B2 BeCu | WC | density of states within about 0.4 eV of the Fermi level: 0.232 states/eV per atom
monoclinic AsSe5Y6 (space group C2/m), substitutional Cl on the Se site (Cl_Se) (site 2 of 3), 1 in every 15 substituted | DFT-r2SCAN | lattice constant a: 7.064 Å | lattice constant b: 12.25 Å | lattice constant c: 7.072 Å | mean distance from the doped site to its 6 nearest neighbours: 3.015 Å | change in volume per atom: -0.261 %
Br2S2Zr, neutral missing S atom (v_S) (site 2 of 2) in a sheet, supercell size: 30 atoms | DFT-PBEsol (remark: doubtful) | ionization energy: 6.11 eV
CuIn4 (space group P4/nbm), (001) surface, 5.8 Å film | HSEsol (remark: doubtful: it includes the strain energy of another functional's geometry) | surface energy: 0.50 J/m²
cubic AgZr3 (space group Pm-3n), substitutional Pd on the Ag site (Pd_Ag), with 12.5% palladium | DFT-PBEsol | density of states within about 0.4 eV of the Fermi level: 1.144 states/eV per atom
hexagonal C2InNb4Ni (space group P-6m2), (11-20) surface plane, 4.7 Å thick film | DFT-r2SCAN (remark: doubtful) | density of states within about 0.2 eV of the Fermi level: 0.495 states/eV per atom
AuLaPtSi2, (100) slab, ca. 11 Å thick, in the ordered crystal's own setting, outermost Au sites occupied by Cu | DFT-HSE06 | density of states within about 0.2 eV of the Fermi level: 0.353 states/eV per atom
tetragonal PtY5Zn4 (space group P4/mmm), (110) surface plane, 10.0 Å thick film | DFT (LDA) | work function: 2.92 eV